First-principles data

polar orthorhombic HfO₂ in Pca2₁, lanthanum atom occupying a hafnium lattice site paired with a carbon atom occupying an oxygen lattice site, charge 0, spin 1/2, on the O site with 4 Hf at a mean 2.18 Å, about C1 symmetry, nucleus: O with 4 Hf at 2.13 to 2.40 Å, 2.52 Å from the atom with the most spin by r²SCAN on HSE06 geometries (remark: the electron may be partly the host's own) => ¹⁷O quadrupolar coupling constant C_Q -1.02 MHz, N↑ − N↓ in the atom's Voronoi cell 0.050 electrons